DFT results

At the GGA-PBEsol level, the band of the scissor of NH2 bonded to Hf and Si (one mode per cell) at the reacting site after the step N-Hf(NH2)(NMe2)2* + NH3 → N-Hf(NH2)2(NMe2)* + HNMe2 (earlier: Hf(NMe2)4 binds at N-H and loses NMe2 as HNMe2, then NH3 replaces the grafted group's NMe2 with NH2, releasing HNMe2) on β-Si3N4(0001) with 6.0 NH2 and 6.0 NH per nm² (1.5 nm² cell) (remark: not checked against measurements; another conformer than in r2SCAN+rVV10; the product may have lower forms) shows an infrared intensity (per cell, field normal to the surface) of 4.6 km/mol.
At the GGA-PBEsol level, the band of the Si-O stretch of O bonded to Hf and Si (the lower in wavenumber of 2 such; one mode per cell) at the reacting site after the step (O)2Hf(NEtMe)2* + H2O → (O)2Hf(NEtMe)(OH)* + HNEtMe (earlier: Hf(NEtMe)4 binds at O-H and loses NEtMe as HNEtMe, then the grafted group loses NEtMe as HNEtMe to another O-H) on a-SiO₂ surface at a coverage of 4.1 OH/nm² (computational cell 1.5 nm² in area) (remark: not checked against measurements; one small patch, and a learned potential made the glass; the product may have lower forms; rough, from few k-points) shows an infrared intensity (per cell, summed over both in-plane directions) of 1200 km/mol.
According to rev-vdW-DF2, the band of the Si-O stretch of O bonded to Hf and Si (mixed with the symmetric N-C stretch of CH3 bonded to N; Hf-O stretch of O bonded to Hf and Si; one mode per cell) at the reacting site after the step O-H* + Hf(NMe2)4 → O-Hf(NMe2)3* + HNMe2 on Si₀.₅Ge₀.₅(100) with every dimer's Si capped by OH and its Ge by H, the OH groups on alternate sides of the row (computational cell 1.2 nm² in area) (remark: not checked against measurements; one random arrangement of the alloy; the product may have lower forms) has an infrared intensity (per cell, field normal to the surface) of 100 km/mol.
According to GGA-PBEsol, the band of the Al-O stretch of O bonded to Al and Hf (mixed with the Hf-O stretch of O bonded to Al and Hf; one mode per cell) at the reacting site after the step O-H* + HfCl4 → O-HfCl3* + HCl on AlN(10-10) with 1 ML OH atop surface Al and 1 ML H atop surface N (one per site) (computational cell 0.9 nm² in area) (remark: not checked against measurements; the product may have lower forms; rough, from few k-points) has an infrared intensity (per cell, summed over both in-plane directions) of 150 km/mol.
At the rev-vdW-DF2 level, the band of the twist of CH2 bonded to C and N (mixed with the rock of CH3 bonded to C; wag of CH2 bonded to C and N; 6 modes per cell) at the reacting site after the step Si-H* + Hf(NEt2)4 → Si-Hf(NEt2)3* + HNEt2 on (2×1)-reconstructed Si(100) surface with each dimer atom capped by a single H (computational cell 1.2 nm² in area) (remark: not checked against measurements; the product may have lower forms) shows an infrared intensity (per cell, field normal to the surface) of 12 km/mol.
According to GGA-PBEsol, the band of the Si-O stretch of O bonded to Ga and Si (mixed with the Ga-O stretch of O bonded to Ga and Si; one mode per cell) at the reacting site before the step O-SiH3* + H2O → O-SiH2(OH)* + H2 (earlier: SiH3(NiPr2) binds at O-H and loses NiPr2 as HNiPr2) on a-InGaZnO₄ surface at a coverage of 6.9 OH/nm² (computational cell 1.2 nm² in area) (remark: not checked against measurements; one small patch, and a learned potential made the glass; rough, from few k-points) has an infrared intensity (per cell, summed over both in-plane directions) of 330 km/mol.
According to rev-vdW-DF2, the band of the symmetric Mo-C stretch of C bonded to three Mo, O and Ru (mixed with the skeletal bend at C bonded to three Mo, O and Ru; symmetric Ru-C stretch of C bonded to three Mo, O and Ru; the higher in wavenumber of 2 such; one mode per cell) at the reacting site after the step Ru(dmbd)(CO)3 → Ru(dmbd)(CO)2* + CO* (dmbd = 2,3-dimethylbutadiene) on bare molybdenum (110) substrate (computational cell 1.1 nm² in area) (remark: not checked against measurements; the product may have lower forms) has an infrared intensity (per cell, field normal to the surface) of 13 km/mol.
According to GGA-PBEsol, the band of the antisymmetric deformation of CH3 bonded to N (the lower in wavenumber of 2 such; 2 modes per cell) at the reacting site after the step Hf(NMe2)4 → Hf(NMe2)3* + NMe2* on bare ruthenium (0001) substrate (computational cell 1.0 nm² in area) (remark: not checked against measurements; the product may have lower forms) has an infrared intensity (per cell, field normal to the surface) of 0.8 km/mol.
According to r²SCAN+rVV10, the band of the rock of CH2 bonded to Al and C (mixed with the Al-C stretch of CH2 bonded to Al and C; the lower in wavenumber of 2 such; one mode per cell) at the reacting site after the step O-H* + AlEt3 → O-AlEt2* + C2H6 on hydroxyl-terminated monoclinic HfO₂(-111) with 2.3 terminal and 2.3 bridged OH per nm² (computational cell 1.3 nm² in area) (remark: not checked against measurements; the product may have lower forms) has an infrared intensity (per cell, field normal to the surface) of 0.6 km/mol.
According to r²SCAN+rVV10, the band of the bend of OH bonded to two Al (the higher in wavenumber of 2 such; one mode per cell) at the reacting site after the step O-H* + Ru(EtCp)2 → O-Ru(EtCp)* + EtCpH on hydroxylated α-Al₂O₃(0001) slab bearing 15.3 bridging OH per square nanometer of surface (computational cell 1.4 nm² in area) (remark: not checked against measurements; the product may have lower forms; less sure, as it couples to atoms that were held) has an infrared intensity (per cell, field normal to the surface) of 11 km/mol.